At the PET-OMAD-S (machine-learned potential) level, Ta2NbGe6 (C222) shows a modulus of rigidity (Hill average) of 105.4 GPa and an E_Hill of 257.6 GPa.
According to PBE, V substituting for Mo in WMoO6 (P4mm) (1 in 4) (remark: doubtful) has a net μ_spin per cell of 0.108 μB and a max. atomic spin moment ms of 0.007 μB.